Computed values

TiZnGa2 in P4/mmm
functional: r2SCAN+rVV10
volumetric mass density: 7.14 g/cm^3
cohesion energy: 3.60 eV atom⁻¹
DOS at EF: 0.258 per eV per atom

FeGaAl in P4/nmm, (001) surface, sites: 1
functional: RPA, on RPBE's structures
H adsorption energy (RPA): -0.42 eV

Pu6TaO12 in R-3
functional: DFT (r2SCAN)
remark: the magnetic order is undecided
magnetization M: 1.53 μB/atom

Nb3Si in I-4, H interstitial
functional: DFT (r2SCAN)
single-atom hydrogen binding energy in the host: 0.54 eV
partial atomic volume of a single added H atom: 2.7 Å³
total magnetic moment of the cell with one extra H atom relative to the pristine cell: 0.00 Bohr magnetons